Within r2SCAN, Pt_Ga in beta-gallia [C2/m] (charge state -1, at the Ga site coordinated by 6 O at 1.94–2.07 Å) (remark: such values missed their lab check, which had only other elements) is found to have a Ga 2p BE(defective) − BE(pristine), initial state only, single atom, higher-valued of 2 kinds of site at 3.4 Å from the defect centre of -0.26 eV and an initial-state ΔBE(Ga 2p) vs. defect-free crystal (single atom at r = 3.5 Å from defect center) of -0.49 eV.

Within r2SCAN, the O_P-H_i associate in zinc-blende gallium(III) phosphide [F-43m] (charge state +2) (remark: such values missed their lab check, which had only other elements; one k-point can split like atoms by about 0.3 eV) is found to have a gallium 2p initial-state chemical shift in binding energy, referenced to the perfect lattice and averaged over the 2 atoms in the higher-valued of 2 distinct sets lying 3.8 Å from the centre of the defect of 0.54 eV, an initial-state P 2p core-level shift (CLS) in binding energy vs. pristine bulk, mean over 2 atoms 3.8 Å from the defect centre of 0.61 eV, an initial-state P 2p core-level shift (CLS) in binding energy vs. pristine bulk, mean over 2 atoms 3.9 Å from the defect centre of 0.53 eV, an initial-state P 2p core-level shift (CLS) in binding energy vs. pristine bulk, mean over 2 atoms 4.1 Å from the defect centre of 0.73 eV and an initial-state ΔBE(P 2p) vs. defect-free crystal (single atom at r = 4.7 Å from defect center) of 0.72 eV.

Within r2SCAN, Hg_Ga in wurtzite gallium(III) nitride (charge state -1) (remark: such values missed their lab check, which had only other elements) is found to have an initial-state Ga 2p core-level shift (CLS) in binding energy vs. pristine bulk, mean over 11 atoms 3.2 Å from the defect centre of -0.48 eV.